Simulation summary

Calculations on Nd(NH₂SO₃)₃·2H₂O (space group No. 2) with r2SCAN+D4 yield a bulk modulus B0 of 27 GPa.

Calculations on Mg₅InTe₆ (space group No. 166) with DFT (r2SCAN) yield a bulk modulus B0 of 49 GPa.

With DFT (r2SCAN), we obtain for Hf₃Zn₂C₂ (space group No. 166) a bulk modulus B0 of 133 GPa.

With DFT (r2SCAN), we obtain for Ba₂CdAs₂ (space group No. 59) a bulk modulus B0 of 38 GPa.

With DFT (r2SCAN), we obtain for ordered Ta₀.₅Nb₀.₅Ru₃ (space group No. 225) a bulk modulus B0 of 294 GPa.

Calculations on ordered Sr₀.₅Ca₀.₅O₂ (space group No. 5) with DFT (r2SCAN) yield a bulk modulus B0 of 86 GPa.

Calculations on BiTaSe2 (space group P-6m2) with r2SCAN+rVV10 yield a bulk modulus B0 of 80 GPa.

With DFT (r2SCAN), we obtain for WRe₂N₃ (space group No. 123) a bulk modulus B0 of 390 GPa.

Calculations on CsTi₉Sn₃Bi₄ (space group No. 187) with r2SCAN+rVV10 yield a bulk modulus B0 of 40 GPa.

With DFT (r2SCAN), we obtain for Tc₈NiPd (space group No. 38) a bulk modulus B0 of 297 GPa.

With r2SCAN+rVV10, we obtain for TlBa6TiRu4O18 (space group P-3m1) a bulk modulus B0 of 76 GPa.

Calculations on Sr₇Ge₂Te₃ (space group No. 12) with r2SCAN+rVV10 yield a bulk modulus B0 of 31 GPa.

With DFT (LDA), we obtain for Ru3Ge (space group C2/m) a bulk modulus B0 of 299 GPa.

With DFT (r2SCAN), we obtain for CdInO(BO₃) (space group No. 62) a bulk modulus B0 of 135 GPa.

With DFT (r2SCAN), we obtain for Na₂LiPd₂ (space group No. 139) a bulk modulus B0 of 26 GPa.

Calculations on LaO (space group P-3m1) with r2SCAN+rVV10 yield a bulk modulus B0 of 57 GPa.

With DFT-PBEsol, we obtain for perovskite lanthanum yttrium oxide a bulk modulus B0 of 145 GPa.

With DFT (r2SCAN), we obtain for NiAs-type cobalt monoantimonide a bulk modulus B0 of 112 GPa.

Calculations on V₃Re₄N₅ (space group No. 187) with DFT (r2SCAN) yield a bulk modulus B0 of 392 GPa.

With DFT (r2SCAN), we obtain for NaMg₆AlGe₃O₁₃(OH)F (space group No. 2) a bulk modulus B0 of 71 GPa.

Calculations on LaGdSiO₅ (space group No. 14) with DFT (r2SCAN) yield a bulk modulus B0 of 131 GPa.

With DFT (r2SCAN), we obtain for Sc6HfNb5O24 (space group P-1) a bulk modulus B0 of 148 GPa.

With DFT (r2SCAN), we obtain for CaLaNi₄ (space group No. 216) a bulk modulus B0 of 104 GPa.

With DFT (r2SCAN), we obtain for CeCmO4 (space group I41/amd) a bulk modulus B0 of 184 GPa.

With DFT (r2SCAN), we obtain for LiV₂O₄ spinel a bulk modulus B0 of 151 GPa.

With r2SCAN+rVV10, we obtain for Ca₅LaNi₉ (space group No. 157) a bulk modulus B0 of 45 GPa.

With DFT (LDA), we obtain for molybdenum monocarbide (space group No. 109) a bulk modulus B0 of 391 GPa.

Calculations on CaLaSc₃RuSn₂ (space group No. 123) with DFT (r2SCAN) yield a bulk modulus B0 of 64 GPa.

Calculations on cobalt monosulfide (space group No. 160) with DFT (r2SCAN) yield a bulk modulus B0 of 137 GPa.

With r2SCAN+rVV10, we obtain for Ac₂TeS₂ (space group No. 194) a bulk modulus B0 of 55 GPa.

With DFT (r2SCAN), we obtain for Sc6Rh8Pb3 (space group P-3m1) a bulk modulus B0 of 128 GPa.

Calculations on Ti₅N₆ (space group No. 63) with DFT (r2SCAN) yield a bulk modulus B0 of 263 GPa.